MgSrBaB₂S₆ [Cm] / r2SCAN+D3(BJ)-ATM / calculated electronic band gap 2.0 eV
HgMg4STe4 [R3m] / SOGGA / directional harmonic mean hole mass ⟨1/mh*⟩⁻¹ 0.200 m0
ScIn2N3 [Immm] / PET-OMat-S (machine-learned potential) (remark: without LO-TO splitting) / highest optical phonon frequency at Γ 496 1/cm
MgCd2Se3 [Cmc21] / GGA-PBEsol (remark: doubtful) / static εr 9
YInSc₆N₈ [R3m] / r²SCAN / density 5.092 g cm⁻³ / avg. NN distance rNN 2.273 Å / a-axis length 3.237 Å / cell length c 63.13 Å / mean distance between the yttrium site and the 6 closest atoms 2.370 Å
Y₂S₃ [P3̄m1] / GW (G₀W₀@r2SCAN) / calculated electronic band gap 3.0 eV [expt.: Y2S3 (monoclinic, P21/m): band gap = 2.58 eV]
V4Pd [I4/mmm] / GGA-PBEsol (remark: without LO-TO splitting) / highest optical phonon frequency at Γ 310 1/cm
3R-CuLaO₂, +2.4% biaxial strain parallel to (0001), zero out-of-plane strain / SCAN+rVV10 / strain energy per atom 13.39 meV per atom / average in-plane stress (σxx + σyy)/2 (tensile > 0) 4.992 GPa
AlSc₆N₇ [Immm], +1.6% biaxial strain parallel to (001), zero out-of-plane strain / HSE / avg. NN distance rNN 2.210 Å / shortest N–neighbor distance in the first coordination shell 2.145 Å / maximum distance from N to its first-shell neighbors 2.276 Å
V2Ni3 [I4/mmm] / PET-OMat-S (machine-learned potential) / average volume per atom 12 Å³ per atom
Al₄P₃As [P4̄m2] / GFN1-xTB (tight binding) / compression modulus 69 GPa
MgCu2HfTe4 [I-42m], -1% biaxial strain in the (001) plane / r²SCAN (remark: doubtful) / static εr 11
Na₂RbLiS₂ [P4mm] / LDA / calculated electronic band gap 2.1 eV
Ba4H4ICl3 [I4mm] / GGA-PBEsol / elastic constant C13 26.32 GPa / elastic constant C33 36.90 GPa / elastic constant C44 15.27 GPa / ν (Hill average) 0.302 / isotropic aggregate VP 3.430 km/s / speed of sound (shear waves, polycrystal) 1.828 km/s
Cu₅As [Cmmm] / GGA-PBEsol / Debye temperature ΘD from the average sound velocity 330.9 K
CdZr2N [R3m] / PET-OMat-S (machine-learned potential) / GH 52.59 GPa / Hill-averaged Young's modulus 135.6 GPa / elastic constant C11 197.1 GPa / elastic constant C12 68.51 GPa / elastic constant C13 61.65 GPa / elastic constant C33 188.1 GPa
VMg₄PAs₆ [Cm] / revM11 / calculated minimum vertical band gap 5.590 eV
MgYPdGa [F-43m] / PET-MAD-S 1.6 (machine-learned potential) / min. optical phonon freq. at Γ (imag. as negative) 76.59 1/cm
PtFr₂H₂ [I4/mmm] / r²SCAN / average volume per atom 28 Å³ per atom
Y₂SeS₂ [C2/c] / GGA-PBEsol / electron band mass 0.42 m0
MoRu2Ni [P4/mmm] / HSE / compression modulus 313 GPa
2H-SiC [P63mc], +0.75% biaxial strain in the (11-20) plane / r²SCAN / a-axis length 3.090 Å / cell length c 5.085 Å / density 3.182 g cm⁻³ / avg. NN distance rNN 1.887 Å / shortest C–neighbor distance in the first coordination shell 1.887 Å / maximum distance from C to its first-shell neighbors 1.909 Å [expt.: unstrained SiC (2H wurtzite, P63mc): density = 3.2 g/cm³ (single crystal, X-ray density, X-ray diffraction); unstrained SiC (α, wurtzite, P63mc): a = 3.081, c = 5.039 Å]
Mo2C [P-31m] / HSE / average volume per atom 12 Å³ per atom
Y₄P₃Se [I4/mmm] / SevenNet-0 (machine-learned potential) / compression modulus 86 GPa